Crystal & System & Functional & Remark & Momentum-transfer cross section (at 100 eV) [Å²] & Momentum-transfer cross section (at 300 eV) [Å²] & Momentum-transfer cross section (at 1000 eV) [Å²] & Momentum-transfer cross section (at 3000 eV) [Å²] \\
\hline
single gas-phase pair of neutral Re and Tl atoms & lowest-lying state found, classical elastic scattering, repulsive part of the interaction, vs. relative kinetic energy & scalar-relativistic r2SCAN & not checked against measurements & 5.95 & 3.88 & 2.29 & 1.34 \\